Calculated properties

formula & space group & method & remark & result \\
\hline
LaRhTe & F-43m & OFR2 & - & directional harmonic mean hole mass ⟨1/mh*⟩⁻¹ 0.228 mₑ \\
Mg₃S₇Zn₄ & R3m & TASK & - & directional harmonic mean hole mass ⟨1/mh*⟩⁻¹ 0.702 mₑ \\
LiAlSnPbO6 & R3 & mBJ & doubtful & directional harmonic mean hole mass ⟨1/mh*⟩⁻¹ 2.741 mₑ \\
GeMg₂O₄ & P-3m1 & r²SCAN+D3(BJ)-ATM & - & directional harmonic mean hole mass ⟨1/mh*⟩⁻¹ 8.749 mₑ \\
AsBaK & F-43m & DFT (PBEsol) & doubtful & directional harmonic mean hole mass ⟨1/mh*⟩⁻¹ 1.140 mₑ \\
PtSSi & Pca2₁ & r²SCAN-L & - & directional harmonic mean hole mass ⟨1/mh*⟩⁻¹ 0.435 mₑ \\
BaSr3Sb2O & I4mm & v2-sregTM & - & directional harmonic mean hole mass ⟨1/mh*⟩⁻¹ 0.280 mₑ \\
Al2Se2Te & I41md & HLE17 & - & directional harmonic mean hole mass ⟨1/mh*⟩⁻¹ 2.171 mₑ \\
InO₆Sc₃ & P-3m1 & DFT (PBEsol) & - & directional harmonic mean hole mass ⟨1/mh*⟩⁻¹ 0.824 mₑ; polycrystalline shear modulus in the Voigt-Reuss-Hill approximation 64.34 GPa; modulus of elasticity (Hill average) 171.4 GPa; stiffness matrix element C11 273.5 GPa; stiffness matrix element C12 173.5 GPa \\
Hf2TiS4Se2 & Cm & r²SCAN+rVV10 & - & directional harmonic mean hole mass ⟨1/mh*⟩⁻¹ 0.302 mₑ \\
AlAsO4 & I41md & TASK & - & directional harmonic mean hole mass ⟨1/mh*⟩⁻¹ 1.382 mₑ \\
I₆NaRb₂Tl & R-3 & r²SCAN+rVV10 & doubtful & directional harmonic mean hole mass ⟨1/mh*⟩⁻¹ 1.303 mₑ \\
Cd₃HgSTe₃ & P3m1 & r2SCAN meta-GGA & doubtful: the gap is so narrow that the bands may be inverted & directional harmonic mean hole mass ⟨1/mh*⟩⁻¹ 0.116 mₑ \\
MgLu2HfO6 & R-3 & r²SCAN-L & doubtful & directional harmonic mean hole mass ⟨1/mh*⟩⁻¹ 3.255 mₑ \\
Al₄AsP₃ & Pmm2 & sX-LDA & doubtful & directional harmonic mean hole mass ⟨1/mh*⟩⁻¹ 0.352 mₑ \\
F₆SnTi & Fm-3m & DFT (PBEsol) & - & directional harmonic mean hole mass ⟨1/mh*⟩⁻¹ 0.635 mₑ; polycrystalline shear modulus in the Voigt-Reuss-Hill approximation 16.82 GPa; modulus of elasticity (Hill average) 45.99 GPa; stiffness matrix element C11 134.3 GPa; stiffness matrix element C12 19.27 GPa \\
Fr₂S₂Se & Cmc2₁ & r²SCAN+D3(BJ)-ATM+SOC & - & directional harmonic mean hole mass ⟨1/mh*⟩⁻¹ 2.914 mₑ; mixing energy relative to Fr₂Se₃ and Fr₂S₃ in the Cmc21 structure -2.759 meV per atom \\
BrCl₄ISTl₂ & I4mm & DFT (PBEsol) & - & directional harmonic mean hole mass ⟨1/mh*⟩⁻¹ 0.665 mₑ \\
AgLiS & F-43m & TASK & - & directional harmonic mean hole mass ⟨1/mh*⟩⁻¹ 0.391 mₑ \\
Cd₂O₆SbY & R3 & DFT-LDA & - & directional harmonic mean hole mass ⟨1/mh*⟩⁻¹ 2.701 mₑ \\
Mg₃O₂S₂Zn & Pmm2 & DFT-LDA & doubtful & directional harmonic mean hole mass ⟨1/mh*⟩⁻¹ 0.514 mₑ \\
Na4Ba3SrAs4 & P-43m & HSE06 hybrid DFT & - & directional harmonic mean hole mass ⟨1/mh*⟩⁻¹ 1.095 mₑ; polycrystalline shear modulus in the Voigt-Reuss-Hill approximation 12.57 GPa; modulus of elasticity (Hill average) 32.88 GPa; Γ-point frequency of the computational cell's topmost phonon branch 170.7 cm-1; mixing energy relative to NaSrAs and NaBaAs in the F-43m structure 4.271 meV per atom; isotropic Poisson ratio (VRH) 0.308 \\
BrIK₄O & I4mm & MGGAC & doubtful & directional harmonic mean hole mass ⟨1/mh*⟩⁻¹ 1.925 mₑ \\
Mg2CdZnO4 & I-42m & r2SCAN meta-GGA & - & directional harmonic mean hole mass ⟨1/mh*⟩⁻¹ 0.847 mₑ \\
GaPSe₄ & P-42c & r²SCAN+D3(BJ) & - & directional harmonic mean hole mass ⟨1/mh*⟩⁻¹ 0.971 mₑ \\
Ba₃CaSe₄ & Cmmm & DFT-LDA & - & directional harmonic mean hole mass ⟨1/mh*⟩⁻¹ 0.413 mₑ; polycrystalline shear modulus in the Voigt-Reuss-Hill approximation 25.86 GPa; modulus of elasticity (Hill average) 65.45 GPa; isotropic Poisson ratio (VRH) 0.265; polycrystalline longitudinal sound velocity 4.008 km/s; polycrystalline shear wave velocity 2.265 km/s \\
InKSe₄TaTl & I222 & N12 & doubtful & directional harmonic mean hole mass ⟨1/mh*⟩⁻¹ 0.899 mₑ \\
CdO₂SSeZn₃ & P1 & r²SCAN+D3(BJ)-ATM & - & directional harmonic mean hole mass ⟨1/mh*⟩⁻¹ 0.424 mₑ \\
GeMgRb₂Te₄ & I-42m & DFT (PBEsol) & - & directional harmonic mean hole mass ⟨1/mh*⟩⁻¹ 0.698 mₑ; polycrystalline shear modulus in the Voigt-Reuss-Hill approximation 9.46 GPa; modulus of elasticity (Hill average) 24.19 GPa; stiffness matrix element C11 31.38 GPa; stiffness matrix element C12 10.76 GPa \\
CuNa₂O₂Rb & Pnnm & DFT (PBEsol) & doubtful & directional harmonic mean hole mass ⟨1/mh*⟩⁻¹ 4.545 mₑ \\
BaCa2O3 & Immm & AM05 & doubtful & directional harmonic mean hole mass ⟨1/mh*⟩⁻¹ 0.812 mₑ \\
Br₃ClCs₂Hg & Cm & DFT (PBEsol) & doubtful: it relaxed to a cell whose proportions differ from the given one's by over 8% & directional harmonic mean hole mass ⟨1/mh*⟩⁻¹ 2.280 mₑ \\